Crystal  Functional  Remark  Static dielectric constant
amorphous Ta0.58Mg0.24Al0.1Si0.08O2  DFT-r2SCAN  a learned potential made the glass  12.468
amorphous Si0.84Ca0.09B0.07O1.88  DFT-r2SCAN  a learned potential made the glass  4.542
amorphous Zr58La25Hf17 oxide  DFT-r2SCAN  a learned potential made the glass  23.742
glassy Si64H25C11 (density 2.160 g/cm³)  DFT-r2SCAN  a learned potential made the glass  13.203
amorphous Ti86Ta14 oxide  DFT-r2SCAN  a learned potential made the glass  28.330
amorphous Hf0.7Al0.23Si0.07O1.89  DFT-r2SCAN  a learned potential made the glass  15.017
amorphous Nb0.63Al0.37O2.13  DFT-r2SCAN  a learned potential made the glass  17.519
amorphous Ge40S29Se19Te12  DFT-r2SCAN  a learned potential made the glass  13.366
amorphous InSnZnOx (In:Sn:Zn = 44:36:20)  DFT-r2SCAN  a learned potential made the glass  17.342
amorphous Se0.51S0.3Ge0.19  DFT-r2SCAN  a learned potential made the glass  6.680
amorphous Ta0.75Zr0.25O2.38  DFT-r2SCAN  a learned potential made the glass  20.676
amorphous SnInZnOx (Sn:In:Zn = 74:15:11)  DFT-r2SCAN  a learned potential made the glass  16.480